Calculated properties

crystal; space group; system; functional; remark; calculated band gap Eg [eV]; observed
rutile SnO2; P4_2/mnm, no. 136; -; DD-RSH-CAM; -; 4.28; band gap = 3.6 eV (bulk)
InGa4P5; Imm2; on the lattice of InGa4As5; HSE; -; 1.43; -
zinc blende MgSe; F-43m, no. 216; +2.25% biaxial strain in the (111) plane; QSGW; -; 4.69; unstrained MgSe (zinc blende, F-43m): band gap = 4.05 eV (300 K)
SrLa2Hg3; P4/mmm, no. 123; +1.5% shear strain between [100] and [001]; r2SCAN+SOC; -; 0.00; -
Be3ZnSe3Te; Pm, no. 6; -; GGA-PBEsol; -; 1.37; -
LiCu3; Pm-3m, no. 221; -; HSE; -; 0.00; -
Fe2GaV; Fm-3m, no. 225; -; TASK; doubtful: the gap is so narrow that the bands may be crossed or inverted; 0.12; -
Ge2SeTe; R3m, no. 160; +3% biaxial strain in the (0001) plane, other dimensions held; HSE; -; 0.95; -
Fe2Si; P-3m1; -; r²SCAN; doubtful; 0.00; -
stannite-type Cu2ZnSnS4; -; -; HSE; -; 1.16; -
LiYRhBi; F-43m, no. 216; -; HSE; -; 0.46; -
Mg3Ir2RhSi3; P-62m, no. 189; -; HSE; -; 0.00; -
Eu4SSe2Te; Cmmm, no. 65; -; HISS; doubtful; 1.38; -
LaCo4Ga; Cmmm, no. 65; -; HSE; -; 0.00; -
anti-Ruddlesden–Popper Ca4As2O; I4/mmm; -; HSE; -; 1.97; -
PtGeS2Se; C2/m, no. 12; -; DD-RSH-CAM; -; 2.13; -
Rb2PdAsP; P2_1/m, no. 11; -; HSE; doubtful: the k-points may have missed a band edge, or a crossing of bands; 1.80; -
Sr3Ca3Pt3Ag2Au; C2, no. 5; -; r²SCAN; -; 0.00; -
ilmenite-type LiNbO3; R-3, no. 148; -; HSE; -; 5.61; LiNbO3 (R3c): optical gap = 3.81 eV (powder, direct allowed Tauc fit, UV-Visible Tauc plot)
NaBaAgSnS4; I-4; at 1 GPa; PBEsol+SOC; -; 1.14; -
Ti3GaB; Pm-3m; -; HSE12; -; 0.00; -
zinc blende BN; -; -1% biaxial strain in the (111) plane; DD-RSH-CAM; -; 6.69; unstrained BN (cubic, F-43m): band gap = 6.2 eV (indirect)
MgLuY; I4mm, no. 107; on the lattice of MgLaY; GGA-PBEsol; -; 0.00; -
Pb4S3Te; Cmmm, no. 65; -; HSE; -; 0.59; -
Mg2ScZn; P4mm, no. 99; -; HSE; -; 0.00; -
B4 ZnO; -; -3% biaxial strain in the (10-10) plane; WC; -; 0.69; unstrained ZnO (P63mc): band gap = 3.2 eV (bulk)
ZnCd4SSe4; Imm2; +3% shear strain between [100] and [010]; vdW-DF3-opt1; -; 0.42; -
Ba2Mg3Ge; R-3m; -; OFR2; -; 0.00; -
GaAlPSb; Pmm2, no. 25; -; HSE; -; 0.96; -
La3InS; Pm-3m; -; r2SCAN-L; -; 0.00; -
RbICl2; P6_3/mmc, no. 194; on the lattice of KICl2; DD-RSH-CAM; -; 5.46; -
YAgTe2; P2_12_12_1, no. 19; -; HISS; -; 1.57; -